crystal  symmetry  case  functional  remark  result  measured
In  I4/mmm  (001) surface, 13.6 Å film  GGA-PBEsol  -  average DOS within approximately ±0.2 eV of the Fermi level 0.435 states/eV per atom  -
orthorhombic WMo₂VS₈  Imm2  neutral S-on-Mo antisite, 24 atoms per supercell  LDA  -  average DOS within approximately ±0.4 eV of the Fermi level 0.424 states/eV per atom  -
monoclinic ordered In₀.₂₅Ga₀.₂₅Al₀.₅Sb(010)  Cm  thickness t = 6.6 Å  LAK  -  ionization potential 4.86 eV  -
tetragonal PdPb₂  I4/mcm  -  r²SCAN  -  average DOS within approximately ±0.2 eV of the Fermi level 0.464 states/eV per atom  -
monoclinic ordered K₀.₅Li₁.₅TlI₁.₅Br₁.₅  Cm  -  rev-vdW-DF2  doubtful: it includes the strain energy of another functional's geometry  ΔHf -1.42 eV atom⁻¹  -
Cs4CdAsP  R3m  (11-20) surface, 12.4 Å film  r²SCAN  -  theoretical VBM–CBM gap 0.72 eV  -
clausthalite (PbSe)  -  (001)-oriented surface, thickness t = 12.4 Å  SCAN  -  theoretical VBM–CBM gap 1.25 eV  bulk PbSe (cubic, Fm-3m): band gap = 0.28 eV (direct)
hexagonal ordered GaTe₀.₅Se₀.₅  P-6m2  -  PBEsol+D3  -  ΔHf -0.42 eV atom⁻¹  -